First-principles data

When a gamma-zirconium monohydride(101) slab is calculated with DFT-r2SCAN, the specific surface energy is 1.63 J m-2. We ran DFT-r2SCAN on a BaPd2Sb2(113) slab [P4/nmm] and found that its specific surface energy is 0.68 J m-2. When the (01-18) surface of CdZnTeS [R3m] is calculated with DFT-r2SCAN, the specific surface energy is 0.38 J m-2. When an AgHg2AlSe4(105) slab [I-4] is calculated with DFT-r2SCAN, the specific surface energy is 0.31 J m-2. We ran DFT-r2SCAN on the (111) surface of CrRh3 [Pm-3m] and found that its specific surface energy is 2.17 J m-2. We ran r2SCAN+rVV10 on a Ca2Au3In5(061) slab [Cmc21] and found that its specific surface energy is 1.03 J m-2. We ran DFT-r2SCAN on the (211) surface of TaVCo4 [F-43m] and found that its specific surface energy is 2.84 J m-2. When a MoBe(150) slab [Cmcm] is calculated with DFT-r2SCAN, the specific surface energy is 3.50 J m-2.